First-principles data

FeRaTeO6 (space group P312) / r²SCAN+U / electron mass (in the ab plane): 1.4 m_e / electron mass (along c): 4.8 m_e
quartz-type gallium orthophosphate / r2SCAN / electron mass (in the ab plane): 0.52 m_e / electron mass (along c): 0.49 m_e
HgCs2SeBr6 (space group I4/mmm) / r²SCAN+rVV10 / electron mass (in the ab plane): 0.91 m_e / electron mass (along c): 0.17 m_e
KTP-type thallium titanyl phosphate / r2SCAN / electron mass (along c): 2.8 m_e / electron mass (along b): 6.2 m_e / electron mass (along a): 12 m_e
Li4K2SbP (space group Pmm2) / r2SCAN / electron mass (along b): 0.25 m_e / electron mass (along c): 0.36 m_e / electron mass (along a): 0.47 m_e
Mo2Bi3YO12 (space group C2/c) / r2SCAN / electron mass (at 3° from c): 1.5 m_e / electron mass (at 3° from the normal to the bc plane): 4.2 m_e / electron mass (along b): 12 m_e
K5OBrCl2 (space group Immm) / r²SCAN+rVV10 / electron mass (along a): 0.42 m_e / electron mass (along b): 0.47 m_e / electron mass (along c): 0.49 m_e
C12H7BrN2O2S (space group P-1) / r²SCAN+rVV10 / electron mass (at 7° from b): 3.8 m_e / electron mass (along a): 6.6 m_e
NbCaF7 (space group P2_1/m) / r2SCAN / electron mass (at 4° from the normal to the ab plane): 9.3 m_e / electron mass (at 4° from a): 22 m_e / electron mass (along b): 27 m_e
GeSbTe (space group Pnna) / r²SCAN+rVV10 / electron mass (along c): 0.27 m_e / electron mass (along a): 0.39 m_e / electron mass (along b): 0.83 m_e
ZnCa3O4 (space group P4/mmm) / r2SCAN / electron mass (in the ab plane): 0.44 m_e / electron mass (along c): 0.40 m_e
K2NiWO10P2 (space group P4_12_12) / r²SCAN+U / electron mass (in the ab plane): 8.5 m_e / electron mass (along c): 6.4 m_e